DFT results

| compound | system | functional | remark | result |
|---|---|---|---|---|
| isolated Na⁰–W⁰ atom pair | lowest state found, impact parameter b = 0, vs. E$_{cm}$ | scalar-relativistic LDA | not checked against measurements; lacks spin-orbit coupling, which matters here | distance of closest approach r$_{0}$ at E = 1 eV 1.993 Å; distance of closest approach r$_{0}$ at E = 3 eV 1.822 Å; distance of closest approach r$_{0}$ at E = 10 eV 1.539 Å; distance of closest approach r$_{0}$ at E = 30 eV 1.267 Å; distance of closest approach r$_{0}$ at E = 100 eV 0.980 Å |
| isolated O⁰–Ba⁰ atom pair | lowest state found, impact parameter b = 0, vs. E$_{cm}$ | scalar-relativistic ωB97M-V | not checked against measurements | distance of closest approach r$_{0}$ at E = 1 eV 1.432 Å; distance of closest approach r$_{0}$ at E = 3 eV 1.388 Å; distance of closest approach r$_{0}$ at E = 10 eV 1.284 Å; distance of closest approach r$_{0}$ at E = 30 eV 1.133 Å; distance of closest approach r$_{0}$ at E = 100 eV 0.925 Å; distance of closest approach r$_{0}$ at E = 300 eV 0.703 Å |
| isolated H⁰–F⁰ atom pair | lowest state found, impact parameter b = 0, vs. E$_{cm}$ | scalar-relativistic Hartree-Fock | not checked against measurements | distance of closest approach r$_{0}$ at E = 1000 eV 0.0824 Å |
| isolated Sb⁰–Hf⁰ atom pair | lowest state found, impact parameter b = 0, vs. E$_{cm}$ | scalar-relativistic PBE0 | not checked against measurements | distance of closest approach r$_{0}$ at E = 300 eV 0.985 Å; distance of closest approach r$_{0}$ at E = 1000 eV 0.737 Å; distance of closest approach r$_{0}$ at E = 3000 eV 0.543 Å |
| isolated Se⁰–Y⁰ atom pair | lowest state found, impact parameter b = 0, vs. E$_{cm}$ | scalar-relativistic r2SCAN | not checked against measurements | distance of closest approach r$_{0}$ at E = 1000 eV 0.621 Å; distance of closest approach r$_{0}$ at E = 3000 eV 0.4409 Å |
| an isolated pair of neutral W and Pb atoms | lowest electronic state found, head-on collision, by centre-of-mass energy | scalar-relativistic MP2 | not checked against measurements; lacks spin-orbit coupling, which matters here; less sure, as one determinant describes the pair poorly | distance of closest approach r$_{0}$ at E = 1 eV 2.086 Å; distance of closest approach r$_{0}$ at E = 3 eV 2.003 Å; distance of closest approach r$_{0}$ at E = 10 eV 1.816 Å |
| isolated H⁰–Xe⁰ atom pair | lowest state found, impact parameter b = 0, vs. E$_{cm}$ | scalar-relativistic Hartree-Fock | not checked against measurements | distance of closest approach r$_{0}$ at E = 1 eV 2.021 Å; distance of closest approach r$_{0}$ at E = 3 eV 1.556 Å; distance of closest approach r$_{0}$ at E = 10 eV 1.137 Å; distance of closest approach r$_{0}$ at E = 30 eV 0.845 Å; distance of closest approach r$_{0}$ at E = 100 eV 0.570 Å; distance of closest approach r$_{0}$ at E = 300 eV 0.3688 Å |
| isolated Ar⁰–Co⁰ atom pair | lowest state found, impact parameter b = 0, vs. E$_{cm}$ | scalar-relativistic Hartree-Fock | not checked against measurements | distance of closest approach r$_{0}$ at E = 1000 eV 0.4893 Å; distance of closest approach r$_{0}$ at E = 3000 eV 0.3273 Å |
| isolated C⁰–Ge⁰ atom pair | lowest state found, impact parameter b = 0, vs. E$_{cm}$ | scalar-relativistic LDA | not checked against measurements | distance of closest approach r$_{0}$ at E = 1000 eV 0.3647 Å; distance of closest approach r$_{0}$ at E = 3000 eV 0.2227 Å |
| isolated Kr⁰–Ir⁰ atom pair | lowest state found, impact parameter b = 0, vs. E$_{cm}$ | scalar-relativistic LDA | not checked against measurements; lacks spin-orbit coupling, which matters here | distance of closest approach r$_{0}$ at E = 1 eV 1.972 Å; distance of closest approach r$_{0}$ at E = 3 eV 1.851 Å; distance of closest approach r$_{0}$ at E = 10 eV 1.652 Å; distance of closest approach r$_{0}$ at E = 30 eV 1.431 Å; distance of closest approach r$_{0}$ at E = 100 eV 1.171 Å |
| isolated Ga⁰–Cs⁰ atom pair | lowest state found, impact parameter b = 0, vs. E$_{cm}$ | scalar-relativistic MP2 | not checked against measurements | distance of closest approach r$_{0}$ at E = 1 eV 2.405 Å; distance of closest approach r$_{0}$ at E = 3 eV 2.152 Å; distance of closest approach r$_{0}$ at E = 10 eV 1.808 Å; distance of closest approach r$_{0}$ at E = 30 eV 1.490 Å; distance of closest approach r$_{0}$ at E = 100 eV 1.160 Å; distance of closest approach r$_{0}$ at E = 300 eV 0.903 Å |
| isolated He⁰–Tl⁰ atom pair | lowest state found, impact parameter b = 0, vs. E$_{cm}$ | scalar-relativistic r2SCAN | not checked against measurements | distance of closest approach r$_{0}$ at E = 300 eV 0.4907 Å; distance of closest approach r$_{0}$ at E = 1000 eV 0.3107 Å; distance of closest approach r$_{0}$ at E = 3000 eV 0.1884 Å |
| an isolated pair of neutral Sr and Tc atoms | lowest electronic state found, head-on collision, by centre-of-mass energy | scalar-relativistic MP2 | not checked against measurements; less sure, as one determinant describes the pair poorly | distance of closest approach r$_{0}$ at E = 1 eV 2.046 Å; distance of closest approach r$_{0}$ at E = 3 eV 1.819 Å |
| isolated Cl⁰–Hf⁰ atom pair | lowest state found, impact parameter b = 0, vs. E$_{cm}$ | scalar-relativistic r2SCAN | not checked against measurements; lacks spin-orbit coupling, which matters here | distance of closest approach r$_{0}$ at E = 1 eV 1.716 Å; distance of closest approach r$_{0}$ at E = 3 eV 1.661 Å; distance of closest approach r$_{0}$ at E = 10 eV 1.528 Å; distance of closest approach r$_{0}$ at E = 30 eV 1.329 Å; distance of closest approach r$_{0}$ at E = 100 eV 1.058 Å |
| isolated Mg⁰–Hf⁰ atom pair | lowest state found, impact parameter b = 0, vs. E$_{cm}$ | scalar-relativistic CCSD(T) | not checked against measurements | distance of closest approach r$_{0}$ at E = 300 eV 0.754 Å; distance of closest approach r$_{0}$ at E = 1000 eV 0.535 Å; distance of closest approach r$_{0}$ at E = 3000 eV 0.3692 Å |
| an isolated pair of neutral F and Kr atoms | lowest electronic state found, head-on collision, by centre-of-mass energy | scalar-relativistic CCSD(T) | not checked against measurements | distance of closest approach r$_{0}$ at E = 1 eV 1.868 Å; distance of closest approach r$_{0}$ at E = 3 eV 1.631 Å; distance of closest approach r$_{0}$ at E = 10 eV 1.352 Å; distance of closest approach r$_{0}$ at E = 30 eV 1.102 Å; distance of closest approach r$_{0}$ at E = 100 eV 0.861 Å; distance of closest approach r$_{0}$ at E = 300 eV 0.654 Å |